First-principles data

## amorphous InGaZnO4 (cooled at 270 K/ps), In atom (neighbours O at 2.06, 2.15, 2.19, 2.20, 2.21 and 2.37 Å; nearest metal Ga at 3.09 Å; 3.48 Å from the defect) at interstitial H (charge 0; as H on metal; nearest metals Zn at 1.7 Å, Ga at 2.4 Å, Zn at 2.5 Å, Ga at 2.8 Å and In at 3.0 Å)
DFT-r2SCAN results
remark: a learned potential made the glass; the structure isn't a minimum in HSE06; this method's Ga and In couplings were 30 to 70% too small in two measured radicals; the isotropic part lacks core polarization; this form is never the stable one in HSE06
A_iso(¹¹⁵In): -40.2 MHz
¹¹⁵In hyperfine interaction along the principal axis of weakest coupling: -39.1 MHz
principal value of A(¹¹⁵In) with the second-largest magnitude: -40.7 MHz
largest-magnitude principal value of the ¹¹⁵In hyperfine tensor: -40.8 MHz

## amorphous SiO2 structure of typical density obtained via bond-switching moves, one Ne atom, at one cell's lowest site, centred 3.1 Å from the nearest atom of the undisturbed glass, closest contact Ne to O 3.10 Å
rev-vdW-DF2 on r²SCAN+rVV10 geometries results
remark: not checked against measurements; the glass is a bond-switching model
solution energy E_sol (gas-phase reference, negative = bound): -0.11 eV